{"compound": "CaW2O6", "space_group": "C2/m", "method": "r2SCAN+U", "calculated band gap [eV]": 1.95}
{"compound": "Sc4IrGe8", "space_group": "Pmm2", "method": "DFT (r2SCAN)", "permittivity at 633 nm (ε1)": 0.45, "permittivity at 633 nm (ε2)": 21}
{"compound": "Mo3Se3I", "space_group": "R-3", "method": "hybrid DFT (HSE06)", "calculated gap of one spin [eV]": 1.98}
{"compound": "NiSi3P2", "space_group": "P1", "method": "DFT (r2SCAN)", "volume [Å³/atom]": 15.7}
{"compound": "Ca3Pu2ZrN6", "space_group": "C2/m", "method": "DFT (r2SCAN)", "net magnetic moment [μB/atom]": 0.67}
{"compound": "Hf6ZrNb", "space_group": "Amm2", "method": "DFT (r2SCAN)", "interband ε2 (3 eV)": 15, "interband ε2 (5 eV)": 7.9}
{"compound": "TiV2Al", "space_group": "F-43m", "method": "DFT (r2SCAN)", "plasma frequency [eV]": 3.22, "rms Fermi velocity [×10⁵ m/s]": 2.72, "resistivity times mean free path [×10⁻¹⁶ Ω m²]": 13.6, "spin polarisation of current [%]": -9}
{"compound": "NbVIr2", "space_group": "P4/mmm", "method": "DFT (r2SCAN)", "elastic constant (C11) [GPa]": 511, "elastic constant (C12) [GPa]": 118, "elastic constant (C13) [GPa]": 203, "elastic constant (C33) [GPa]": 462, "elastic constant (C44) [GPa]": 150, "elastic constant (C66) [GPa]": 79.0}
{"compound": "Ba2LaPdO6", "space_group": "Fm-3m", "method": "DFT (r2SCAN)", "magnetisation [T]": 0.074, "spin polarisation at Fermi level [%]": -99}
{"compound": "KLiHfO3", "space_group": "Cmcm", "method": "DFT (r2SCAN)", "energy above hull [meV/atom]": 24, "cohesive energy [eV/atom]": 5.73, "density [g/cm³]": 5.64, "formation energy with spin-orbit coupling [eV/atom]": -2.842}
{"compound": "C7H7Br", "space_group": "P21", "method": "hybrid DFT (HSE06)", "calculated least direct gap [eV]": 4.62, "calculated band gap with spin-orbit coupling [eV]": 4.32}
{"compound": "Eu2Ta2O7", "space_group": "Cmcm", "method": "DFT (r2SCAN)", "electrons per atom (filled shells, Eu 5d)": 0.8, "band centre from the Fermi level (filled shells, Eu 5d) [eV]": -6.17, "electrons per atom (filled shells, Eu 4f)": 6.8, "band centre from the Fermi level (filled shells, Eu 4f) [eV]": -0.38, "electrons per atom (filled shells, Ta 5d)": 2.4, "band centre from the Fermi level (filled shells, Ta 5d) [eV]": -7.21}
{"compound": "Eu2CoAl4Ge2", "space_group": "I4/mmm", "method": "DFT (r2SCAN)", "nearest neighbours (Co–Al) [Å]": 2.45, "nearest neighbours (Al–Ge) [Å]": 2.74, "nearest neighbours (Eu–Ge) [Å]": 3.02}
{"compound": "Cs2CuCrS4", "space_group": "C2/c", "method": "r2SCAN+rVV10", "hole mass (at 11° from [101]) [m_e]": 2.0, "hole mass (at 7° from [10−1]) [m_e]": 5.5, "hole mass (along b) [m_e]": 14}
{"compound": "BaRh(PO4)2", "space_group": "C2/m", "method": "DFT (r2SCAN)", "mean Bader basin volume (Ba) [Å³]": 24.9, "mean Bader basin volume (Rh) [Å³]": 10.6, "mean Bader basin volume (P) [Å³]": 2.9, "mean Bader basin volume (O) [Å³]": 14.9}
{"compound": "MnGaAlO4", "space_group": "Cmcm", "method": "hybrid DFT (HSE06)", "calculated least direct gap [eV]": 2.83}